DFT results

[DD-PBE0 on HSE06 geometries] C in Fd-3m, Be on C's site next to Be on C's site, charge 0, spin 1, about C3v symmetry, nucleus: C with 3 C at 1.51 to 1.52 Å and 1 Be at 1.77 Å, with the most spin, mean of 3 alike: isotropic ¹³C hyperfine coupling a = 39.8 MHz, axial ¹³C hyperfine coupling b (A∥ = a + 2b) = 16.7 MHz, net spin on the atom (in its Voronoi cell) = 0.277 electrons
[HSE06] 4H-silicon carbide, Al–F complex (Al_Si–F_C), 4H polytype, charge +1, spin 1/2, on the hexagonal site of Si and the quasi-cubic site of C, about Cs symmetry, nucleus: C with 4 Si at 1.83 to 1.90 Å, 1.83 Å from the atom with the most spin, mean of 2 alike (remark: this charge is never the stable one): isotropic ¹³C hyperfine coupling a = 6.80 MHz, axial ¹³C hyperfine coupling b (A∥ = a + 2b) = 2.56 MHz, net spin on the atom (in its Voronoi cell) = 0.028 electrons, net s spin on the atom (in its PAW sphere) = 0.001 electrons, net p spin on the atom (in its PAW sphere) = 0.008 electrons